Simulation summary

YTaBr₇Cl [P1, triclinic], under biaxial strain of +2.4% in the (100) plane, other dimensions fixed / r²SCAN / computed band gap 1.72 eV